Calculated properties

BEEF-vdW run on SbRuO3 (No. 221) (remark: doubtful) finished: total magnetic moment per atom = 0.22 μ_B/atom
CHGNet 0.3.0 (machine-learned potential) run on Gd2Ti2O7 (C2/m) (remark: without LO-TO splitting) finished: highest phonon wavenumber at q = 0 (without LO–TO splitting) = 797 cm^-1